Calculated properties

rev-vdW-DF2 run on CH3CHC(O)CHCCHCHCH adsorbed on Ru(0001) finished: net Bader charge of the adsorbate = -1.33 e, Δφ on adsorption at 1.02 nm² per adsorbate = -0.84 eV, highest harmonic wavenumber of the adsorbate = 3040 cm^-1
rev-vdW-DF2 run on Al(CH3)F_ads on molybdenum (321) finished: net Bader charge of the adsorbate = 0.02 e, Δφ on adsorption at 1.11 nm² per adsorbate = 0.17 eV, highest harmonic wavenumber of the adsorbate = 2988 cm^-1